We ran DFT (r2SCAN) on a (01-12)-oriented surface of Zr3N (space group No. 167) and found that its surface energy is 1.9 J/m².
When a (1 1 2)-oriented surface of CoPtSn4 (space group No. 123) (no spin) is calculated with DFT (r2SCAN), the surface energy is 0.8 J/m².
We ran r2SCAN+rVV10 on the (11-2) surface of α-CaAlF5 (space group C2/c) and found that its surface energy is 0.6 J/m².
We ran DFT (r2SCAN) on a (1 1 0)-oriented surface of ullmannite-type BiIrTe and found that its surface energy is 1.1 J/m².
When a (1 1 0)-oriented surface of Pd2InAl (space group No. 123) is calculated with DFT (r2SCAN), the surface energy is 1.1 J/m².
We ran DFT (r2SCAN) on a (1 0 -1)-oriented surface of ScAl3N4 (space group No. 8) and found that its surface energy is 1.9 J/m².
When a (1 0 0)-oriented surface of As2TeS2 (space group No. 12) is calculated with r2SCAN+rVV10, the surface energy is 0.2 J/m².
We ran r2SCAN+rVV10 on a (1 1 2)-oriented surface of TlAsO4 (space group No. 88) and found that its surface energy is 1.0 J/m².
We ran DFT (r2SCAN) on a (1 0 1)-oriented surface of Th5Cu6 (space group No. 65) and found that its surface energy is 1.3 J/m².
When a (1 1 0)-oriented surface of Ca2Ag5 (space group No. 72) is calculated with DFT (r2SCAN), the surface energy is 0.8 J/m².
We ran DFT (r2SCAN) on the (10-11) surface of Ba2Mn2Bi2O (space group P63/mmc) and found that its surface energy is 0.7 J/m².
When a (2 2 1)-oriented surface of AcFeO3 (space group No. 221) is calculated with r2SCAN+U, the surface energy is 1.5 J/m².
We ran DFT (r2SCAN) on the (100) surface of CaSnI4 (space group C2/m) and found that its surface energy is 0.0 J/m².
We ran r2SCAN+rVV10 on the (0001) surface of Sr2PtGa (space group R3m) and found that its surface energy is 0.3 J/m².
We ran DFT (r2SCAN) on a (1 1 1)-oriented surface of CaY2O4 (space group No. 227) and found that its surface energy is 1.6 J/m².
We ran DFT (r2SCAN) on a (1 2 1)-oriented surface of Sc4GeTe3 (space group No. 13) and found that its surface energy is 0.5 J/m².
We ran DFT (r2SCAN) on the (11-26) surface of Bi3O3S (space group R-3) and found that its surface energy is 0.3 J/m².
We ran DFT (r2SCAN) on a (2 1 0)-oriented surface of SnGe3 (space group No. 115) and found that its surface energy is 1.0 J/m².
When a (0 1 1)-oriented surface of Y3AlO6 (space group No. 58) is calculated with DFT (r2SCAN), the surface energy is 1.5 J/m².
When a (1 2 0)-oriented surface of Mg3CdSe4 (space group No. 31) is calculated with DFT (r2SCAN), the surface energy is 0.5 J/m².
When a (1 0 1)-oriented surface of Al2Te4O11 (space group No. 14) is calculated with DFT (r2SCAN), the surface energy is 0.5 J/m².
We ran r2SCAN+rVV10 on a (20-21)-oriented surface of Ti4GaC2 (space group No. 194) and found that its surface energy is 2.5 J/m².
We ran DFT (r2SCAN) on a (1 0 0)-oriented surface of La4GeTe3 (space group No. 139) and found that its surface energy is 0.5 J/m².
When a (0 0 1)-oriented surface of CrSeCl (space group No. 59) is calculated with r2SCAN+rVV10, the surface energy is 0.1 J/m².